{"formula": "monoclinic ZrO2", "sg": "P21/c", "case": "vacancy of O next to a vacancy of O, charge +1, spin 1/2, on the O site with 4 Zr at a mean 2.21 Å and the O site with 3 Zr at a mean 2.09 Å, about C1 symmetry, nucleus: Zr with 5 O at 2.03 to 2.23 Å, 3.47 Å from the atom with the most spin", "xc": "HSE", "remark": "hardly checked against measurements for such a metal; much of the isotropic part may be the PAW potential's error; the isotropic part is numerically unsure by about 3 MHz; the orbital term is left out, and may be large; the isotropic part lacks core polarization", "isotropic component of the ⁹¹Zr hyperfine tensor [MHz]": -20.5}
{"formula": "ordered Hf₀.₅Zr₀.₅O₂", "sg": "Pc, No. 7", "case": "Hf vacancy defect (Vac_Hf), polar orthorhombic phase, Hf and Zr in alternate (001) planes, charge -1, spin 1/2, about C1 symmetry, nucleus: Zr with 7 O at 2.02 to 2.42 Å, 2.42 Å from the atom with the most spin", "xc": "PBEsol on HSE06 geometries", "remark": "the state is in doubt; the isotropic part is numerically unsure by about 3 MHz; the isotropic part lacks core polarization", "isotropic component of the ⁹¹Zr hyperfine tensor [MHz]": 2.14}